DFT results

[MS2] monoclinic In3Sb3SeTe2S6 (space group Cm) (remark: doubtful: it includes the strain energy of another functional's geometry): energy of mixing from In3Sb3SeTe8 and In3Sb3SeS8 in the Cm structure = 24.25 meV/atom
[PBE+D3] monoclinic In3Sb3SeTe4S4 (space group Cm): energy of mixing from In3Sb3SeTe8 and In3Sb3SeS8 in the Cm structure = 15.18 meV/atom